Within r2SCAN + a Boltzmann size-effect model, the yttrium cobalt silicide YCoSi2 (Cmcm, No. 63) ((101) top surface, current along [10-1], single crystal with fully diffuse surfaces) (remark: not checked against measurements; its bulk resistivity comes from a calculation that missed its lab check) is found to have a resistivity at 295 K for a film thickness of 5 nm of 28.3 μΩ-cm, a resistivity at 295 K for a film thickness of 10 nm of 23.0 μΩ-cm and a resistivity at 295 K for a film thickness of 20 nm of 20.3 μΩ-cm.

intermetallic Ni3Sn4 (C2/m, No. 12) ((111) top surface, current along [1-10], single crystal with fully diffuse surfaces) was studied in r2SCAN + a Boltzmann size-effect model (remark: not checked against measurements; its bulk resistivity comes from a calculation that missed its lab check), where its resistivity at 295 K for a film thickness of 5 nm equals 44.4 μΩ-cm, its resistivity at 295 K for a film thickness of 10 nm equals 31.7 μΩ-cm and its resistivity at 295 K for a film thickness of 20 nm equals 25.1 μΩ-cm.